Computed values

- amorphous SiO₂ surface bearing 4.1 OH groups per nm², trimethoxy(phenyl)silane adsorbed, 1.45 nm² surface unit cell: ωB97M-V//r2SCAN+rVV10 (remark: not checked against measurements; one patch of a glass that a learned potential made; the slab has a lower form) molecular adsorption energy (negative if bound) -1.53 eV
- amorphous Si₃N₄ film surface with NH₂ and NH site densities of 4.3 and 4.3 nm⁻², respectively, bis(ethylcyclopentadienyl)ruthenium adsorbed on a full inhibitor layer of benzotriazole (bound by benzotriazole + NH2* → C6H4N3* + NH3; 3.4 per nm²), less one molecule per cell,, 1.16 nm² surface unit cell: rev-vdW-DF2//r2SCAN+rVV10 (remark: not checked against measurements; one patch of a glass that a learned potential made; the slab has a lower form) molecular adsorption energy (negative if bound) -0.94 eV